We ran B3LYP-D4/C-PCM with 12 explicit outer waters on Ca(C2H4O7P2)(H2O)4²⁻ (aq) (octahedral, singlet, ligand bound by 2 phosphoryl O, protonated at alcohol O; ligand, in any protonation state: 1-hydroxyethane-1,1-diphosphonate) and found that its dav(Ca–O_phosphoryl) is 2.314 Å, its average Ca–OH₂ bond length is 2.422 Å, its H-bond count with outer waters (solute as donor) is 5 and its number of solute–outer water hydrogen bonds with the solute as acceptor is 13.